When the elementary step HCN* → CH* + N* at the Al/Rh-terminated (110) surface of RhAl is calculated with RPBE//rev-vdW-DF2, the activation barrier relative to the adsorbed reactant is 1.82 eV and the E_a,app (from the gas-phase reactant) is 1.27 eV.
We ran r2SCAN on Se_O in baddeleyite-type HfO2 (defect charge +2, O site with CN = 3, host d(O–Hf) = 2.04–2.14 Å) (remark: such values missed their lab check, which had only other elements; the frozen core may make Hf's shifts 10 to 20% too large) and found that its initial-state Hf 4f core-level binding-energy shift relative to the perfect crystal (single atom 2.4 Å from the defect center, lower value of the 2 inequivalent sites at that distance) is 0.45 eV, its initial-state chemical shift of the hafnium 4f binding energy, referenced to the perfect lattice, for the atom with the higher value of 2 distinct kinds lying 2.4 Å from the centre of the defect is 0.56 eV, its ΔE_B(Hf 4f) w.r.t. perfect bulk (initial-state approx., 1 atom, 2.8 Å from defect center) is 0.62 eV and its ΔE_B(Hf 4f) w.r.t. perfect bulk (initial-state approx., 1 atom, 3.2 Å from defect center) is 0.53 eV.
We ran r2SCAN ΔSCF on a W atom (bonded to 1 O at 2.38 Å, 10 W at 2.67 to 3.18 Å and 1 Hf at 3.23 Å; in the electrode's outer plane) in a stack of monoclinic HfO2(010) between W(110) electrodes (remark: atoms' shifts narrowly missed their lab check; one small model of the interface) and found that its binding energy of the tungsten 4f7/2 core level from the Fermi energy, calibrated using one experimental line is 30.82 eV and its ΔBE (W 4f, vs. electrode-interior mean) is -0.21 eV.
We ran ωB97M-V//r2SCAN+rVV10 on HfCp(NMe2)3 adsorbed on Si(110), with one H on each top Si atom (coverage 0.80 per nm², intact) (remark: not checked against measurements) and found that its energy of adsorption, negative when adsorption is favorable is -0.75 eV.
When an In atom (bonded to 5 O; 3.34 Å from the defect) at interstitial H (charge +1; as a hydroxyl; nearest metals Zn at 2.4 Å, Ga at 2.5 Å, In at 2.6 Å, In at 2.7 Å and In at 2.7 Å) in amorphous In-Ga-Zn oxide (In:Ga:Zn = 2:1:1) is calculated with r2SCAN (remark: not checked against measurements; a learned potential made the glass; without the cell's charged background, about 0.2 eV higher per unit of positive charge; with the core hole its sign may differ), the initial-state indium 1s core-electron binding energy minus its mean value in the film without defects is 0.16 eV and the ΔE_B(In 1s, initial state) with respect to the same site in the defect-free cell is -0.11 eV.
When v_O in α-Al2O3 (charge -1, spin 1/2, about C1 symmetry, nucleus: Al with 5 O at 1.89 to 2.04 Å, with the most spin) is calculated with HSE06 (remark: this charge is never the stable one), the aluminum-27 nuclear quadrupole coupling eQV_zz/h is -9.12 MHz, the η_EFG is 0.41, the net spin within the atom's Voronoi cell is 0.234 electrons, the local s-channel spin population (PAW-sphere projection) is 0.076 electrons, the p-projected spin magnetization within the atom's PAW sphere is 0.052 electrons and the d-orbital spin population in the atom's PAW sphere is 0.009 electrons.
We ran transition-state theory on optB88-vdW//r2SCAN+rVV10 on the reaction AlMe3 → AlMe2* + Me* (AlMe3 = trimethylaluminium) on clean (0001) facet of Co (surface cell area 0.84 nm², p = 10 Pa) (remark: r2SCAN+rVV10 missed its lab check on sticking probabilities; a lower, reacted state exists; no saddle was found; the adsorbed molecule has a nearly broken bond; the product can fall back, so it assumes a further step that takes 1 s) and found that its log10(r_net / s⁻¹) per site at 150 °C, competing reactions neglected is 4.4, its log10(r_net / s⁻¹) per site at 250 °C, competing reactions neglected is 1.4, its log10(r_net / s⁻¹) per site at 350 °C, competing reactions neglected is -0.9 and its log10(r_net / s⁻¹) per site at 450 °C, competing reactions neglected is -2.6.
When the Cu adatom on pseudomorphic 2 ML Ti/Ta(110) is calculated with PBEsol (remark: the same calculation in r2SCAN+rVV10 missed its lab check on metal adatoms; the added element's arrangement is assumed), the E_ad, free-atom reference (negative for exothermic adsorption) is -3.913 eV.